DFT results

BEEF-vdW predicts that a neutral Fe vacancy in V2WFe [Fm-3m] (32-atom cell, from the pure elements) has a formation energy of 3.1 eV.

r²SCAN predicts that the point defect Ru_Al in AlNb2C MAX phase [P63/mmc] (1 out of 8) has a D(E) averaged from about 0.4 eV below to about 0.4 eV above E_F of 0.422 states/eV per atom.

HSE06 gives S substituting for Se (site 1 of 3) in a sheet of GaSe (1 in 18) a unit cell dimension a of 3.762 Å, a cell length b of 22.26 Å, a vertical height h between the lowest and highest atoms of 5.254 Å, an average distance from the dopant site to its 3 nearest neighbors of 2.356 Å and an areal strain based on area per atom of -0.368 %.

SOGGA gives the (100) SnTi5 surface [Cmmm] (4.0 Å thick film) (remark: doubtful: it includes the strain energy of another functional's geometry) an E_surf of 1.9 J/m^2.

r²SCAN predicts that Ca2SrO3 [P-3m1] has a unit cell dimension a of 3.483 Å and a c lattice constant of 8.556 Å.

GGA-PBEsol gives a (100) film of NbNi8 (about 11 Å thick ({110} on the underlying cubic axes), with Co for the outermost Ni) a calculated band gap E_g of 0.0 eV.

GGA-PBEsol gives CuFe2Zr2 [C2/c] a heat of formation of -0.1 eV per atom.

optPBE-vdW predicts that the (100) Pd5Pt surface [C2/m] (9.0 Å thick film) has a work function φ of 5.5 eV.